DFT results

an adatom of vanadium on free-standing monolayer 2H-MoS2 was studied in rev-vdW-DF2 (remark: not checked against measurements), where its formation energy when neutral (from bcc V) equals 2.90 eV.
Within hybrid DFT (HSE06), scandium atom replacing sulfur in a free-standing 2H-WS₂ monolayer (remark: a lower bound, as the guest's own compounds aren't counted; not checked against measurements) is found to have a formation energy when neutral (W-rich, with Sc from hcp Sc) of 0.95 eV and a formation energy when neutral (S-rich, with Sc from hcp Sc) of 2.32 eV.